Computed values

With r²SCAN, we obtain for a neutral Al-on-Zn antisite (9-fold site) in Zn13Al2 [R-3m] (30-atom cell, Zn-rich) (remark: doubtful: the cells may differ in a second way, such as a distortion that only some of them made, so their differences needn't come from the stated change) a ΔEf of -0.81 eV.